We ran r²SCAN on orthorhombic Fe3GaAl2 [Pmmm, #47] and found that its excess volume of the spin-polarised over the non-spin-polarised state is 9.52 % and its ΣM is 7.07 %.